Cd4S3Se (Cm) was studied in revM06, where its theoretical band gap equals 3.30 eV.

Within HSE06, Y2Se3 (R-3c) (on the lattice of La2Se3) is found to have a theoretical band gap of 2.89 eV.